Calculated properties

| formula | case | method | remark | result |
|---|---|---|---|---|
| Si(100)-(2×1), with one Cl on each dimer atom, after replacing 3.4 Cl per nm² by F | reaction Cl(surface) + 1/2 F2(g) → F(surface) + 1/2 Cl2(g), 1.18 nm² cell | rev-vdW-DF2//r2SCAN+rVV10 | r2SCAN+rVV10 missed its lab check on metals | mean energy change of the reaction on going from zero to this coverage -1.98 eV |
| Br/Al(110) with 2.2 Br atoms nm⁻² adsorbed on the originally clean surface | reaction 1/2 Br2(g) → Br(surface), surface area of 0.90 nm² per cell | rev-vdW-DF2//r2SCAN+rVV10 | r2SCAN+rVV10 missed its lab check | mean energy change of the reaction on going from zero to this coverage -2.01 eV; average ΔE of reaction over the coverage range from 1.1 per nm² to the present coverage -2.00 eV |
| initially bare Cu(110), after adsorbing 8.4 Cl per nm² | reaction 1/2 Cl2(g) → Cl(surface), 0.72 nm² cell | RPBE//r2SCAN+rVV10 | r2SCAN+rVV10 missed its lab check | mean energy change of the reaction on going from zero to this coverage -1.48 eV; average ΔE of reaction over the coverage range from 5.6 per nm² to the present coverage -0.73 eV |
| O/Ru(10-10) with 1.1 O atoms nm⁻² adsorbed on the originally clean surface | reaction 1/2 O2(g) → O(surface), surface area of 0.92 nm² per cell | rev-vdW-DF2//r2SCAN+rVV10 | r2SCAN+rVV10 missed its lab check; its electronic state is in doubt; r2SCAN+rVV10's magnetism here may be an artefact | mean energy change of the reaction on going from zero to this coverage -2.86 eV |
| (0001)-oriented 4H-SiC bearing a single OH on every first-layer Si, following ligand exchange of OH for F at an areal density of 6.1 × 10¹⁴ cm⁻² | reaction OH(surface) + 1/2 F2(g) → F(surface) + 1/2 O2(g) + 1/2 H2(g), surface area of 0.98 nm² per cell | rev-vdW-DF2//r2SCAN+rVV10 | r2SCAN+rVV10 missed its lab check on metals; on the hexagonally stacked one of this polytype's two terraces; the starting surface has a lower form | mean energy change of the reaction on going from zero to this coverage -0.49 eV |
| rearranged form of amorphous SiO2 with free OH, after adsorbing 5.5 HCl per nm² | reaction HCl(g) → HCl(surface, split or whole), 1.45 nm² cell | rev-vdW-DF2//r2SCAN+rVV10 | not checked against measurements; a rebuilt layer, which a real surface needn't reach; its edge-sharing tetrahedra may be unusually reactive; one patch of a glass that a learned potential made | mean energy change of the reaction on going from zero to this coverage -0.72 eV; average ΔE of reaction over the coverage range from 4.1 per nm² to the present coverage -0.45 eV |
| initially bare NiAl(110), after adsorbing 13.0 Cl per nm² | reaction HCl(g) → Cl(surface) + 1/2 H2(g), 0.92 nm² cell | rev-vdW-DF2//r2SCAN+rVV10 | r2SCAN+rVV10 missed its lab check; a rebuilt layer, which a real surface needn't reach | mean energy change of the reaction on going from zero to this coverage -1.02 eV |
| F/W(110) with 28.3 F atoms nm⁻² adsorbed on the originally clean surface | reaction F(g) → F(surface), surface area of 0.85 nm² per cell | rev-vdW-DF2//r2SCAN+rVV10 | r2SCAN+rVV10 missed its lab check; a rebuilt layer, which a real surface needn't reach | mean energy change of the reaction on going from zero to this coverage -4.69 eV |
| AlN(0001), with NH2 on three in four of the top Al atoms and NH3 on the rest, after replacing 1.0 NH2 per nm² by Cl | reaction NH2(surface) + 1/2 Cl2(g) → Cl(surface) + 1/2 N2(g) + H2(g), 1.00 nm² cell | r2SCAN+rVV10 | not checked against measurements; the polar slab has an unscreened field | mean energy change of the reaction on going from zero to this coverage -1.10 eV |
| Ge(100) slab with F surface coverage of 4.7 atoms per square nanometre, built from the bare p(2×2) surface with buckled dimers | reaction HF(g) → F(surface) + 1/2 H2(g), surface area of 1.28 nm² per cell | rev-vdW-DF2//r2SCAN+rVV10 | r2SCAN+rVV10 missed its lab check on metals | mean energy change of the reaction on going from zero to this coverage -0.77 eV |
| structurally rearranged NH2- and NH-functionalized amorphous Si3N4 with chlorine in place of 3.4 NH2 groups per square nanometer | reaction NH2(surface) + 1/2 Cl2(g) → Cl(surface) + 1/2 N2(g) + H2(g), surface area of 1.16 nm² per cell | RPBE//r2SCAN+rVV10 | not checked against measurements; a rebuilt layer, which a real surface needn't reach; its edge-sharing tetrahedra may be unusually reactive; one patch of a glass that a learned potential made | mean energy change of the reaction on going from zero to this coverage -0.55 eV |
| initially bare Si0.5Ge0.5(100), with buckled dimers (p(2×2)), after adsorbing 4.9 F per nm² | reaction F(g) → F(surface), surface area of 1.23 nm² per cell | rev-vdW-DF2//r2SCAN+rVV10 | r2SCAN+rVV10 missed its lab check on metals; a rebuilt layer, which a real surface needn't reach; one random arrangement of the alloy | mean energy change of the reaction on going from zero to this coverage -5.44 eV |
| rearranged form of bare C54-TiSi2(001), after adsorbing 5.1 Cl per nm² | reaction HCl(g) → Cl(surface) + 1/2 H2(g), surface area of 1.57 nm² per cell | rev-vdW-DF2//r2SCAN+rVV10 | not checked against measurements; a rebuilt layer, which a real surface needn't reach | mean energy change of the reaction on going from zero to this coverage -1.82 eV |
| Br/Ag(100) with 6.0 Br atoms nm⁻² adsorbed on the originally clean surface | reaction 1/2 Br2(g) → Br(surface), surface area of 1.33 nm² per cell | RPBE//r2SCAN+rVV10 | r2SCAN+rVV10 missed its lab check | mean energy change of the reaction on going from zero to this coverage -1.19 eV; average ΔE of reaction over the coverage range from 3.0 per nm² to the present coverage -1.08 eV |
| (0001)-oriented α-phase Al2O3 (initially adsorbate-free) with 2 F substituted per O removed, at 7.3 O removed per nm² | reaction O(surface) + F2(g) → 2 F(surface) + 1/2 O2(g), surface area of 1.37 nm² per cell | HSE06//r2SCAN+rVV10 | not checked against measurements; a rebuilt layer, which a real surface needn't reach | mean energy change of the reaction on going from zero to this coverage -5.33 eV |
| rearranged form of bare monoclinic HfO2(001), after replacing 11.4 O per nm² by S | reaction O(surface) + H2S(g) → S(surface) + H2O(g), 1.05 nm² cell | r2SCAN+rVV10 | not checked against measurements; a rebuilt layer, which a real surface needn't reach | mean energy change of the reaction on going from zero to this coverage 0.38 eV; average ΔE of reaction over the coverage range from 8.5 per nm² to the present coverage 0.86 eV |
| N/Ir(111) with 7.9 N atoms nm⁻² adsorbed on the originally clean surface | reaction 1/2 N2(g) → N(surface), surface area of 0.76 nm² per cell | r2SCAN+rVV10 | this method missed its lab check | mean energy change of the reaction on going from zero to this coverage 0.10 eV; average ΔE of reaction over the coverage range from 5.2 per nm² to the present coverage 0.71 eV |
| initially bare InP(110), after adsorbing 4.1 H per nm² | reaction H(g) → H(surface), 1.47 nm² cell | r2SCAN+rVV10 | this method missed its lab check on metals | mean energy change of the reaction on going from zero to this coverage -2.55 eV |
| initially bare amorphous InGaZnO4, after adsorbing 3.4 HBr per nm² | reaction HBr(g) → HBr(surface, split or whole), 1.16 nm² cell | r2SCAN+rVV10 | not checked against measurements; a rebuilt layer, which a real surface needn't reach; one patch of a glass that a learned potential made | mean energy change of the reaction on going from zero to this coverage -2.60 eV; average ΔE of reaction over the coverage range from 1.7 per nm² to the present coverage -2.61 eV |
| initially bare Ni(111), after adsorbing 19.2 H per nm² | reaction 1/2 H2(g) → H(surface), 0.62 nm² cell | rev-vdW-DF2//r2SCAN+rVV10 | r2SCAN+rVV10 missed its lab check; its electronic state is in doubt | mean energy change of the reaction on going from zero to this coverage -0.51 eV; average ΔE of reaction over the coverage range from 14.4 per nm² to the present coverage -0.48 eV |
| initially bare Pt(111), after adsorbing 5.0 H per nm² | reaction H(g) → H(surface), 0.80 nm² cell | rev-vdW-DF2//r2SCAN+rVV10 | r2SCAN+rVV10 missed its lab check; r2SCAN+rVV10's magnetism here may be an artefact | mean energy change of the reaction on going from zero to this coverage -2.89 eV |
| initially pristine wurtzite ZnO(10-10) with HCl adsorbed at 8.9 nm⁻² | reaction HCl(g) → HCl(surface, split or whole), surface area of 1.34 nm² per cell | HSE06//r2SCAN+rVV10 | not checked against measurements; a rebuilt layer, which a real surface needn't reach | mean energy change of the reaction on going from zero to this coverage -1.61 eV; average ΔE of reaction over the coverage range from 6.0 per nm² to the present coverage -1.29 eV |
| initially bare RuAl(110), after adsorbing 1.0 Br per nm² | reaction HBr(g) → Br(surface) + 1/2 H2(g), 1.00 nm² cell | RPBE//r2SCAN+rVV10 | r2SCAN+rVV10 missed its lab check; r2SCAN+rVV10's magnetism here may be an artefact | mean energy change of the reaction on going from zero to this coverage -1.25 eV |
| pristine monoclinic ZrO2(-111) slab after swapping 10.5 O atoms per nm² for 2 F atoms each | reaction O(surface) + F2(g) → 2 F(surface) + 1/2 O2(g), surface area of 1.33 nm² per cell | RPBE//r2SCAN+rVV10 | not checked against measurements; a rebuilt layer, which a real surface needn't reach | mean energy change of the reaction on going from zero to this coverage -4.21 eV |
| F/Mo(110) with 7.2 F atoms nm⁻² adsorbed on the originally clean surface | reaction HF(g) → F(surface) + 1/2 H2(g), surface area of 0.84 nm² per cell | RPBE//r2SCAN+rVV10 | r2SCAN+rVV10 missed its lab check | mean energy change of the reaction on going from zero to this coverage -1.00 eV |
| Br/Au(100) with 8.9 Br atoms nm⁻² adsorbed on the originally clean surface | reaction Br(g) → Br(surface), surface area of 1.34 nm² per cell | r2SCAN+rVV10 | this method missed its lab check; a rebuilt layer, which a real surface needn't reach | mean energy change of the reaction on going from zero to this coverage -2.28 eV |
| initially clean bixbyite In2O3(111) after adsorption of 10.1 HBr/nm² | reaction HBr(g) → HBr(surface, split or whole), surface area of 1.78 nm² per cell | r2SCAN+rVV10 | not checked against measurements; a rebuilt layer, which a real surface needn't reach | mean energy change of the reaction on going from zero to this coverage -1.52 eV; average ΔE of reaction over the coverage range from 6.8 per nm² to the present coverage -0.85 eV |
| hydroxylated rutile SnO2(110), with 4.7 terminal OH and 4.7 bridging OH per nm², after replacing 9.3 OH per nm² by Cl | reaction OH(surface) + 1/2 Cl2(g) → Cl(surface) + 1/2 O2(g) + 1/2 H2(g), surface area of 1.29 nm² per cell | r2SCAN+rVV10 | not checked against measurements; sensitive to the slab's thickness | mean energy change of the reaction on going from zero to this coverage 1.56 eV |